| compound | symmetry | system | functional | remark | result |
|---|---|---|---|---|---|
| Cu3ZnV4O14 | P1 | temperature: 300 | Boltzmann equation in PET-OMat, on a structure that the potential relaxed and DFT didn't | without scattering by spins | lattice thermal conductivity along b at 300 K by the Boltzmann equation in a learned potential 1.32 W/(m K); lattice thermal conductivity along c at 300 K by the Boltzmann equation in a learned potential 1.51 W/(m K) |
| Cd2Sn2Sb3P | C2 | temperature: 300 | Boltzmann equation in PET-MAD, on a structure that the potential relaxed and DFT didn't | without scattering by electrons | lattice thermal conductivity along b at 300 K by the Boltzmann equation in a learned potential 5.23 W/(m K); lattice thermal conductivity along c at 300 K by the Boltzmann equation in a learned potential 4.96 W/(m K) |
| triclinic MnTaO₄ | P1̄ | temperature: 300, grain: 20 | Boltzmann equation in PET-OMat, on a structure that the potential relaxed and DFT didn't | without scattering by spins | lattice thermal conductivity along b at 300 K by the Boltzmann equation in a learned potential 8.80 W/(m K); lattice thermal conductivity along c at 300 K by the Boltzmann equation in a learned potential 5.31 W/(m K); mean lattice thermal conductivity in grains of 20 nm at 300 K by the Boltzmann equation in a learned potential 3.16 W/(m K) |
| orthorhombic Ni₃V₂O₈ | Cmce | temperature: 300 | Boltzmann equation in PET-OMat, on a structure that the potential relaxed and DFT didn't | without scattering by spins | lattice thermal conductivity along b at 300 K by the Boltzmann equation in a learned potential 8.25 W/(m K); lattice thermal conductivity along c at 300 K by the Boltzmann equation in a learned potential 8.99 W/(m K) |
| monoclinic Y₅Pt₂O₁₂ | C2/m | temperature: 300 | Boltzmann equation in PET-OMat, on a structure that the potential relaxed and DFT didn't | without scattering by electrons or spins; metallic, and in good metals electrons carry most of the heat; the lattice part leaves out scattering by electrons, so may be too high | lattice thermal conductivity along b at 300 K by the Boltzmann equation in a learned potential 9.71 W/(m K); lattice thermal conductivity along c at 300 K by the Boltzmann equation in a learned potential 5.17 W/(m K) |
| orthorhombic IrVO₅ | Pnma | temperature: 300 | Boltzmann equation in PET-OMat, on a structure that the potential relaxed and DFT didn't | without scattering by electrons or spins; metallic, and in good metals electrons carry most of the heat; the lattice part leaves out scattering by electrons, so may be too high | lattice thermal conductivity along b at 300 K by the Boltzmann equation in a learned potential 7.40 W/(m K); lattice thermal conductivity along c at 300 K by the Boltzmann equation in a learned potential 3.49 W/(m K) |
| orthorhombic VCoB₃ | Cmcm | temperature: 300 | Boltzmann equation in PET-MAD, on a structure that the potential relaxed and DFT didn't | without scattering by electrons; metallic, and in good metals electrons carry most of the heat; the lattice part leaves out scattering by electrons, so may be too high | lattice thermal conductivity along b at 300 K by the Boltzmann equation in a learned potential 30.10 W/(m K); lattice thermal conductivity along c at 300 K by the Boltzmann equation in a learned potential 36.92 W/(m K) |
| alpha-MnMoO₄ | - | temperature: 300 | Boltzmann equation in PET-OMat, on a structure that the potential relaxed and DFT didn't | without scattering by spins | lattice thermal conductivity along b at 300 K by the Boltzmann equation in a learned potential 1.20 W/(m K); lattice thermal conductivity along c at 300 K by the Boltzmann equation in a learned potential 1.44 W/(m K) |